TiAu3Zn3 (0001) (#148) (12.0 Å thick) was studied in DFT (PBEsol), where its specific surface energy equals 1.43 J m-2.
Sc substituting for Zr (site 1 of 2) in ordered ZrPtSe3.5Te0.5 (#156) (1/6 substitution) was studied in DFT (LDA), where its near-Fermi-level density of states (DOS, window half-width ≈ 0.4 eV) equals 0.189 states/eV per atom.
Within CAM-B3LYP, In substituting for Zn in stannite-type copper zinc silicon selenide (1/4 substitution) (remark: doubtful) is found to have a total spin moment per cell of 0.000 μ_B and a highest spin moment of any atom of 0.000 μ_B.
SnPtO4 (110) (#109) (4.6 Å thick) was studied in hybrid DFT (HSE06), where its calculated bandgap equals 2.11 eV.
Cu9Zn2Ge (#123) was studied in DFT (r2SCAN), where its length of lattice vector a equals 3.705 Å and its c lattice constant equals 10.54 Å.
TiW2Re4 (#107) was studied in DFT (PBEsol), where its volume per atom equals 15.0 Å^3/atom.
Re substituting for W in scheelite-type BaWO4 (I41/a) (1 in 4) was studied in DFT (r2SCAN), where its total spin moment per cell equals 1 μ_B and its highest spin moment of any atom equals 0.673 μ_B.
Within MS-PBEl, a (100) slab of MoP2 (molybdenum diphosphide) (#36) (4.7 Å thick) is found to have a near-Fermi-level density of states (DOS, window half-width ≈ 0.2 eV) of 0.586 states/eV per atom.
P substituting for Ge (site 3 of 5) in SnGe5Si8 (#44) (1/10 substitution) was studied in DFT (r2SCAN) (remark: doubtful), where its substitutional energy equals 0.53 eV.
Within r²SCAN+SOC, a neutral Cu vacancy (5-fold site) in Ca2Cu3NiAs4 (P-4m2) (30-atom cell) is found to have a near-Fermi-level density of states (DOS, window half-width ≈ 0.4 eV) of 0.413 states/eV per atom.
FrAsH (010) (#12) (11.5 Å thick) was studied in hybrid DFT (HSE06), where its calculated smallest direct gap equals 0.628 eV.
Within AM05, Au substituting for Si in Co2HfSi2 (#139) (1/10 substitution) (remark: doubtful: it includes the strain energy of another functional's geometry) is found to have a substitutional energy of 2.74 eV.
ordered Sc2Hf0.5Ti0.5NbGe2 (#121) was studied in optB88-vdW (remark: doubtful: it includes the strain energy of another functional's geometry), where its energy relative to the composition-weighted average of Sc2TiNbGe2 and Sc2HfNbGe2 in their P-4m2 forms equals 4.769 meV/atom.
Within mBEEF, ordered In0.25Ga0.75As0.25Sb0.75 (#8) is found to have a near-Fermi-level density of states (DOS, window half-width ≈ 0.4 eV) of 0.400 states/eV per atom.
Within DFT (LDA), Mg9Si5 (#176) is found to have a near-Fermi-level density of states (DOS, window half-width ≈ 0.4 eV) of 0.130 states/eV per atom.
Within MACE-MPA-0 (machine-learned potential), a neutral missing S atom in ordered Cd0.5Hg0.5S0.25Se0.75 (#156) (32 atoms per supercell, pure elements as reference) is found to have a defect formation energy of 1.31 eV.
Hf2ZrO (Pnna) was studied in SevenNet-l3i5 (machine-learned potential), where its volume per atom equals 18.1 Å^3/atom.
Within DFT (PBEsol), Ti2VMo2 (0001) (#166) (18.0 Å thick) is found to have a work function φ of 3.59 eV.
Within v2-sregTM, the (100) surface of YPt2Si (Pnma) (3.6 Å film) (remark: doubtful) is found to have a near-Fermi-level density of states (DOS, window half-width ≈ 0.2 eV) of 0.586 states/eV per atom.
Within DFT (LDA), Sc2FeIn (110) (#123) (6.7 Å thick) is found to have a work function φ of 3.60 eV.
Sb substituting for Sn (site 1 of 3) in HfSn3O8 (#8) (1/9 substitution) was studied in hybrid DFT (HSE06), where its substitutional energy equals 2.20 eV.
ordered La2TiN2Te0.5S1.5 (#38) was studied in SevenNet-l3i5 (machine-learned potential), where its maximum phonon frequency at Γ (simulation cell) equals 693.4 cm⁻¹ and its energy relative to the composition-weighted average of La2TiN2S2 and La2TiN2Te2 in their I4/mmm forms equals 30.49 meV/atom.
ZrHgS2 (11-20) (#166) (3.6 Å thick) was studied in BLYP (remark: doubtful: it includes the strain energy of another functional's geometry), where its specific surface energy equals 0.32 J m-2.
Within SCAN+rVV10, AgAuTe (001) (#12) (22.2 Å thick) is found to have a work function φ of 4.95 eV.